Calculated properties

Calculations on one adsorbed W atom on an Ag(110) substrate with r²SCAN+rVV10 (remark: the adatom is metastable, as it's lower once it enters or rearranges the surface) yield a minimum adatom–Ag distance in the ground-state adsorption geometry of 2.74 Å, a had at the global-minimum site (zero at the clean surface's outermost atom) of 1.27 Å, a net atomic charge from Bader analysis at the most stable site of 0.30 e and an adatom spin moment magnitude (Hirshfeld) at the preferred adsorption site of 3.93 μ_B.